HSE06 gives K2N6TaZr in Fm-3m a calculated energy band gap of 0.00 eV.